Calculated properties

compound; space group; system; functional; result
In3O4; Fd-3m; -; DFT (r2SCAN); "least plasma energy over polarisations 3.07 eV; ratio of the second-greatest to the greatest of the three principal plasma energies 1; share of sunlight that a flat surface absorbs 67 %; transmittance of daylight through a film 10 nm thick 90 %; plasmonic quality −ε1/ε2 at 633 nm 0.27; reflectance at 633 nm 26 %"
lutetium oxyhydride; Pnma; (301) facet; DFT (r2SCAN); surface energy 0.99 J/m²
TcRu5B12; P-62m; -; DFT (PBEsol); formation energy -0.35 eV per atom
Cs3Ti2S2Br7; Cmcm; -; DFT (r2SCAN); volume 33.4 Å³ per atom